First-principles data

Crystal	Symmetry	Theory	Incompressibility [GPa]
HfPtSe4	P2/m	PET-MAD-S 1.6+D3(BJ) (machine-learned potential)	36